Crystal	Space group	Case	Method	Remark	Result	measured
Zr5C4N	Immm	neutral C vacancy (site 2 of 2), 30-atom cell	GGA-PBEsol	-	DOS near EF (about ±0.4 eV) 0.211 states/eV per atom	-
SrCaSi4	P-3m1, No. 164	(11-20) surface plane, 5.9 Å thin film	GGA-PBEsol	doubtful	DOS near EF (about ±0.2 eV) 0.423 states/eV per atom	-
SrIrCuZn	R3m, No. 160	neutral Ir-on-Zn antisite, 32-atom supercell	r²SCAN	-	mean outward relaxation of the nearest neighbours around the defect 0.020 angstrom; largest displacement of a host atom 0.066 angstrom	-
CrBO4	I-4, No. 82	(100) surface plane, 4.6 Å thin film	PBEsol+U	-	maximum atom-resolved spin moment 1.291 μ_B	-
Sr4Hf3TiO12	P-1	F substituting for O (site 5 of 6), 1 in 24	HSE	-	theoretical max. energy gap near EF 4.353 eV; theoretical energy gap between occupied and unoccupied states 0.000 eV	-
Ta8W	I4/mmm, No. 139	-	EAM (force field)	-	lowest optical phonon frequency at Γ (imaginary shown as negative) 68.17 cm-1	-
A15 niobium-three-tin	-	-	r2SCAN-L	-	DOS near EF (about ±0.4 eV) 1.162 states/eV per atom	-
Sr2Zn3Ga4Si	P-4m2, No. 115	neutral Si interstitial, 30-atom host supercell, chemical potentials taken from the elemental phases	r2SCAN+rVV10	-	E_f 2.40 eV	-
Ge2Si3C5	P1, No. 1	-	HSE	-	DOS near EF (about ±0.4 eV) 0.102 states/eV per atom	-
In3Se4	R-3m	Ta substituting for In (6-fold site), 16.7% Ta	HSE06+D3(BJ)	-	DOS near EF (about ±0.4 eV) 0.347 states/eV per atom	-
BaAuGa2	R-3m, No. 166	-	PET-OMat-S (machine-learned potential)	without LO-TO splitting	ω_max(Γ) 147 cm-1	-
orthorhombic PtSi	Pnma	Mo substituting for Pt, 1 in 16	SOGGA	-	DOS near EF (about ±0.4 eV) 0.258 states/eV per atom	-
Y3Co3In	Cmcm	-	r²SCAN	-	lattice parameter a 4.301 angstrom; b-axis length 10.12 angstrom; cell length c 13.09 angstrom	-
MgPb4S4Se	Imm2, No. 44	(100) surface plane, 6.1 Å thin film	mBEEF	doubtful: it includes the strain energy of another functional's geometry	E_surf 0.67 J m-2	-
AgMnO2	C2/m	neutral Mn vacancy, 36-atom cell, from the pure elements	r2SCAN+rVV10	not the ground state	E_f 4.06 eV	-
cadmium monosulfide (CdS)	Pmmn, No. 59	As incorporated on the S sublattice (site 1 of 2), 1 out of 12	r2SCAN+rVV10	-	ΔE_sub 2.51 eV	-
Nb2RuTe4	C2/m, No. 12	-	SevenNet-l3i5 (machine-learned potential)	-	bulk modulus 80 GPa	-
wurtzite-stannite Cu2ZnGeS4	Pmn21	Ir substituting for Ge, 1 in 4	HSE12s	-	theoretical max. energy gap near EF 0.803 eV; theoretical energy gap between occupied and unoccupied states 0.803 eV; net spin magnetic moment per cell 1 μ_B; maximum atom-resolved spin moment 0.434 μ_B	undoped Cu2ZnGeS4 (orthorhombic, Pmn21): band gap 2.0 eV
IrPt2	P-3m1, No. 164	(10-10) surface plane, 16.7 Å thin film	r2SCAN+SOC	-	work function φ 5.49 eV	-
Mo6Ag	Fmmm, No. 69	(010) surface plane, 8.8 Å thin film	r²SCAN	-	work function φ 4.53 eV	-
Mg2Rh3In	P4/mmm, No. 123	(110) surface plane, 6.6 Å thin film	GGA-PBEsol	-	DOS near EF (about ±0.2 eV) 0.800 states/eV per atom	-
MgZn3Se3Te	R3m	(11-20) surface, 8.2 Å film	HSE	-	theoretical direct band gap 2.842 eV	-
NbW4S5Se5	-	Bi incorporated on the Se sublattice (site 1 of 5) in a sheet, 1 out of 10	r²SCAN	doubtful	work function φ 5.21 eV	-
Ti2Ni5Pd	I4/mmm	-	r²SCAN	-	mass per unit volume 8.541 g/cm3; mean NN distance 2.569 angstrom; lattice parameter a 5.161 angstrom; cell length c 7.236 angstrom; average distance from Pd to its 12 nearest neighbors 2.573 angstrom; average distance from Ni to its 12 nearest neighbors 2.573 angstrom	-